First-principles data

r2SCAN+rVV10//rev-vdW-DF2 predicts that the SiCl(CH3)3/Ni(111) adsorption system (remark: the same calculation in rev-vdW-DF2 missed its lab check) has a ΔE_ads (negative for stable adsorption) of -0.70 eV and a formation energy referenced to gas-phase CH4, SiH4, HCl and H2 of -1.04 eV.
r2SCAN on HSE06 geometries predicts that the carbon–phosphorus complex (CN–PSi) in beta-Si3N4 (P63/m, #176) (charge -1, spin 1/2, on the N site with 3 Si at a mean 1.74 Å, about Cs symmetry, nucleus: Si with 4 N at 1.74 to 1.77 Å, 3.02 Å from the atom with the most spin) (remark: this charge is never the stable one; the isotropic part lacks core polarization) has an A_iso(²⁹Si) of -33.4 MHz and an anisotropic ²⁹Si hyperfine constant b (A∥ = a + 2b) of -1.33 MHz.
transition-state theory on r2SCAN+rVV10 predicts that the reaction Si-O + HF → Si-F + H-O of one molecule with one Si-O bond in porous OSG (SiCOH) with CH3/Si = 2/3 (Si27C18O45H54 cell) (at one 1.62 Å bond picked as typical, with the attacked Si bonded to 3 O and 1 C, and the leaving O to 2 Si at an angle of 139° to the bond) (remark: not checked against measurements; the glass is a bond-switching model; the highest of 2 saddles; rough, as the saddle's unstable mode wasn't resolved; no tunnelling or back reaction) has a log₁₀ A (pre-exponential factor A in s⁻¹, with zero-point correction, 900 °C) of 11.7.
CCSD(T)//ωB97X-D3(BJ) gives gaseous PH2(iPr) (name: isopropylphosphine) a vertical IP of 9.39 eV.
scalar-relativistic Hartree-Fock predicts that an isolated pair of neutral Ag and Sb atoms (lowest electronic state found, relative to the separate atoms) (remark: not checked against measurements) has an interaction potential at an internuclear distance of 0.35 Å of 9052.5 eV, an interaction potential at an internuclear distance of 0.4 Å of 6269.6 eV, an interaction potential at an internuclear distance of 0.45 Å of 4548.9 eV, an interaction potential at an internuclear distance of 0.5 Å of 3394.4 eV, an interaction potential at an internuclear distance of 0.6 Å of 1938.6 eV and an interaction potential at an internuclear distance of 0.7 Å of 1121.4 eV.
ωB97X-D3(BJ) gives gaseous TiH4 (name: titanium tetrahydride) a Hirshfeld charge of the titanium atom of 0.56 e and a Hirshfeld charge per H atom of -0.14 e.
r2SCAN+rVV10//rev-vdW-DF2 gives the elementary step CHCHCHC* + * → CHCHC* + CH* on Ru(10-11) (remark: not checked against measurements) a reaction energy at infinite separation of the adsorbed species of -0.63 eV.
ωB97M-V//ωB97X-D3(BJ) gives gaseous TaH2⁺ (cation of: tantalum dihydride) a 2S+1 (ground state) of 3.
PBEsol + defect scattering theory predicts that antisite rhodium on the aluminum sublattice (RhAl) in cubic RhAl intermetallic (Pm-3m, #221) (remark: not checked against measurements; may not be converged with the cell's size) has a Δρ0/c in the dilute limit of 19.4 μΩ cm per at.%.
HSE06 ΔSCF on r2SCAN geometries gives an In atom (neighbours O at 2.15, 2.25, 2.31, 2.38 and 2.43 Å; H at 1.85 Å; nearest metal Zn at 2.90 Å; 1.74 Å from the defect) at an O vacancy holding one H (charge -1; as H on metal; the missing O was bonded to 3 In and 1 Zn; nearest metals In at 1.7 Å, Zn at 2.1 Å, In at 2.5 Å, In at 2.6 Å and In at 3.4 Å) in amorphous In-Ga-Zn oxide (In:Ga:Zn = 5:1:3) (remark: not checked against measurements; a learned potential made the glass; it may ionize in a larger cell; metals trap two of the electrons, and in HSE06 such forms are almost never as stable as charge +1; without the cell's charged background, about 0.2 eV higher per unit of positive charge) an In 3d chemical shift in binding energy, referenced to the average of all In sites in the defect-free film of 0.07 eV.
rev-vdW-DF2 predicts that the reaction MoO(OH)* → MoO* + OH* on Si-terminated Mo3Si(110) (remark: this method missed its lab check) has a transition-state energy relative to the adsorbed reactant of 0.83 eV.
RPBE on rescaled rev-vdW-DF2 geometries gives the CoSi2(110) slab with one F atom substituted at the Si site 1.9 Å below its Co/Si-terminated surface (remark: the same calculation in rev-vdW-DF2 missed its lab check on pure metals; metastable, as the impurity lies over 1 eV lower away from the site) a substitution energy of F for Si (F referenced to gas-phase HF minus ½ H2, Si to solid Si) of 3.54 eV and an E_seg (vs. equivalent site 3.8 Å deep, negative when this site is preferred) of 0.44 eV.
HSE06 predicts that a stack of Si3N4 on the polar faces of Al0.25Ga0.75N (interface 1, the metal face, (0001), of Al0.25Ga0.75N against Si3N4) (remark: one small model of the interface; this method missed its lab check) has a VBM difference, Al0.25Ga0.75N minus amorphous Si3N4 of -0.73 eV and a conduction-band discontinuity ΔEc, amorphous Si3N4 minus Al0.25Ga0.75N of 1.45 eV.
ωB97M-V/SMD//B3LYP-D4 with 12 explicit outer waters predicts that the reaction [Ni(C3H4N2)(H2O)5]²⁺ ⇌ [Ni(C3H4N2)(OH)(H2O)4]⁺ + H⁺ in aqueous solution (ligand, in any protonation state: pyrazole) (remark: this method missed its lab check; the method's mean absolute error on like measurements is 1.6 log units) has a pK_a at 25 °C of 8.8 and a standard Gibbs free energy of reaction at 25 °C of 50.1 kJ/mol.
rev-vdW-DF2 predicts that the CH2C/Mo(321) adsorption system has a shortest C-Mo distance (adsorbate C, surface Mo) of 2.06 Å, a shortest H-Mo distance (adsorbate H, surface Mo) of 2.16 Å, a d(C–C) in the adsorbate of 1.46 Å and a r_max(C–H), adsorbate-internal bonds of 1.14 Å.
BEEF-vdW on rescaled rev-vdW-DF2 geometries predicts that Br in place of one Al atom 4.1 Å below the Al/Co-terminated CoAl(110) surface (remark: the same calculation in rev-vdW-DF2 missed its lab check on pure metals) has a substitution energy of Br for Al (Br referenced to gas-phase HBr minus ½ H2, Al to solid Al) of 5.75 eV.
DD-r2SCAN gives the oxygen–oxygen complex (O_i–O_i) in bixbyite In2O3 (Ia-3, #206) (in its lowest form at each charge) (remark: not checked against measurements) a relaxation volume in charge state -2 with the Fermi level at the valence band maximum of 17.4 Å^3, a ΔV_rel (q = -2, EF = EC) of 6.0 Å^3, a (dE_f/dε_∥)_min over orientations, (001) biaxial strain, tension positive, q = -2, EF = E_VBM of -214 meV/%, an upper bound over defect orientations of the formation energy change per unit tensile biaxial strain in the (001) plane, charge -2, Fermi level at VBM of -175 meV/%, a rate of change of the formation energy with uniaxial-stress tensile strain along [110], q = -2, Fermi energy at the valence band edge, lowest value over orientations of -87 meV/% and an upper limit over orientations of the formation energy vs. tensile strain slope, uniaxial stress along [110], charge -2, Fermi energy at the valence band edge of -34 meV/%.
ωB97M-V//r2SCAN+rVV10 gives the reaction O-Hf(C5H5)(NMe2)2* + iPrOH → O-Hf(C5H5)(NMe2)(OiPr)* + HNMe2 (co-reactant's ligand exchange; following O-H* + HfCp(NMe2)3 → O-Hf(C5H5)(NMe2)2* + HNMe2; the grafted Hf is bonded to one O of the surface) on hydroxylated (101) surface of α-cristobalite SiO2, 4.9 OH nm⁻², all single silanols (1.63 nm² cell) (remark: r2SCAN+rVV10 missed its lab check on barriers; a higher saddle may lie on the way; a lower path may exist; other bonds change too) a reverse activation barrier measured from the adsorbed final state of 1.28 eV.
ωB97X-D3(BJ) predicts that gaseous IrH(PF3)4⁻ (doublet, anion of: hydridotetrakis(trifluorophosphine)iridium) has a lowest Hirshfeld spin population on one trifluorophosphine ligand of 0.01 and a highest Hirshfeld spin population on one trifluorophosphine ligand of 0.87.
r2SCAN+rVV10 predicts that monoclinic (P21/c) HfO2 with Sc on 6.25% of the cation sites and compensating vacancies on 1.56% of the O sites (clamped to the polar phase's (111) plane at -3% biaxial strain, in its own lowest orientation, one quasi-random Hf30Sc2O63 cell) (remark: the monoclinic phase is strongly distorted) has a volumetric mass density of 9.927 g cm⁻³ and an effective polar phonon frequency of 321 cm-1.
one-shot HSE06 on r2SCAN+rVV10 orbitals and geometries predicts that a free-standing (0001) film of 12 cation layers cut from α (corundum, R-3c) Al2O3 (indexed on a 4.8 × 4.8 × 13.0 Å cell, bare) (remark: not checked against measurements; the k-mesh can miss a band edge) has an E_vac − E_CBM(bulk) averaged over both faces of -0.59 eV.
RPBE gives In migration by the vacancy mechanism in W (Im-3m) (path: the lowest for long-range travel, on W's site, paired with a vacancy of W) (remark: the same calculation in PBEsol missed its lab check) an activation volume for migration (positive when the barrier increases with pressure) of 1.0 Å^3, a biaxial strain sensitivity of the activation energy for migration, (110) plane, tension positive, signed minimum over orientations of -89 meV/%, a dE_m/dε for in-plane biaxial strain, (110) plane (ε > 0 in tension, max. over orientations) of 65 meV/%, a smallest signed change in migration barrier per unit tensile strain over all orientations, uniaxial stress along [100] of -14 meV/% and a (∂Em/∂ε)_max over orientations, uniaxial stress along [100], tension positive of 4 meV/%.
HSE06 on r2SCAN geometries gives ZnO (P63mc) with Sb on 2.08% of the Zn sites (8.8×10²⁰ cm⁻³) (periodic array of neutral dopants, at the undoped r2SCAN lattice, site symmetry 3m, no spin-orbit coupling) (remark: not checked against measurements; another form is close in energy, and other methods may prefer it) a rigid-band Fermi level above the CBM of the pristine host at the same electron density of 1.011 eV and a DOS(EF) of the pristine host under equivalent rigid-band electron doping of 1.7e+21 per eV per cm³.
HSE06 on r2SCAN geometries predicts that an In atom (bonded to 6 O at 2.08 to 2.25 Å) in non-crystalline In-Ga oxide of metal composition In:Ga = 2:1 (defect-free, quenched sample 2) (remark: such values missed their lab check, which had only other elements; a learned potential made the glass) has an indium-115 quadrupolar coupling C_Q of -168 MHz.